Calculated properties

PET-OMAD-S (machine-learned potential) predicts that a 2D slab of WMoO6 (both in-plane lattice constants changed by -1%) (remark: doubtful) has an energy difference ΔE with respect to the unstrained lattice of 2.511 meV per atom and a mean in-plane 2D stress (positive = tensile) of -2.409 N/m.
MACE-MPA-0 (machine-learned potential) gives InGaNAs in R3m (+3% shear strain between [0001] and [1-100]) an energy difference ΔE with respect to the unstrained lattice of 1.192 meV per atom and a shear stress of 0.656 GPa.
PET-OMat-S (machine-learned potential) predicts that HfZr3Nb2N6 in P3m1 (biaxially strained by +1% in the (0001) plane, cell otherwise fixed) has an energy difference ΔE with respect to the unstrained lattice of 4.031 meV per atom and an average in-plane stress (σxx + σyy)/2 (tensile > 0) of 5.397 GPa.
PET-OMat-S (machine-learned potential) predicts that tetragonal Mn3Ga (uniaxial strain ∥ [100]: +2%) has an energy difference ΔE with respect to the unstrained lattice of 0.565 meV per atom and a stress along the uniaxial loading direction (positive for tension) of 1.378 GPa.
PBEsol predicts that MgO2 in Pa-3 (+1% biaxial strain in the (110) plane) has an energy difference ΔE with respect to the unstrained lattice of 1.611 meV per atom and an average in-plane stress (σxx + σyy)/2 (tensile > 0) of 2.720 GPa.
PBEsol gives cubic BaTiO3 in Pm-3m (-0.5% uniaxial strain along [110]) an energy difference ΔE with respect to the unstrained lattice of 0.317 meV per atom and a stress along the uniaxial loading direction (positive for tension) of -1.474 GPa.
PET-OMat-S (machine-learned potential) gives ZrTiSi4 in F222 (uniaxial strain ∥ [100]: +2.4%) an energy difference ΔE with respect to the unstrained lattice of 6.820 meV per atom and a stress along the uniaxial loading direction (positive for tension) of 5.724 GPa.
SevenNet-0 (machine-learned potential) predicts that TaTi2C2Si in P-6m2 (uniaxially strained by +1.6% along [11-20], zero transverse strain) has an energy difference ΔE with respect to the unstrained lattice of 3.029 meV per atom and a stress along the uniaxial loading direction (positive for tension) of 4.807 GPa.
MACE-MPA-0 (machine-learned potential) predicts that MnTe in P63/mmc (+1% isotropic strain within the (11-20) plane) has an energy difference ΔE with respect to the unstrained lattice of 0.737 meV per atom and an average in-plane stress (σxx + σyy)/2 (tensile > 0) of 0.494 GPa.
PBE predicts that a sheet of ZrTiSn2S8 (-1.5% biaxial strain in its plane) has an energy difference ΔE with respect to the unstrained lattice of 5.305 meV per atom and a mean in-plane 2D stress (positive = tensile) of -1.326 N/m.
EAM (force field) gives AlMoCo6 in P-6m2 (+1.6% biaxial strain in the (11-20) plane, other dimensions held) an energy difference ΔE with respect to the unstrained lattice of 6.103 meV per atom and an average in-plane stress (σxx + σyy)/2 (tensile > 0) of 4.824 GPa.
r²SCAN predicts that Sn2Si4CGe5 in P1 (+1.5% [001]/[010] shear strain) has an energy difference ΔE with respect to the unstrained lattice of 0.838 meV per atom and a shear stress of 0.845 GPa.